DFT results

formula, symmetry, system, theory, remark, result
PbSiO₄, Cmmm, -, HSE, -, calculated minimum direct energy gap 1.683 eV
Ba₃Sc₂Cu₂O₅Te₂, I4/mmm, -, r²SCAN, -, ε_s 22
Pb2CaS3, P-3m1, -, LDA, without LO-TO splitting, maximum zone-center phonon frequency (no LO-TO splitting) 271 cm⁻¹
Hf₂CSn MAX phase, -, strained +6.75% in shear between [11̄00] and [0001], r²SCAN, -, lowest zone-center optical phonon frequency (negative if imaginary) 41.38 cm⁻¹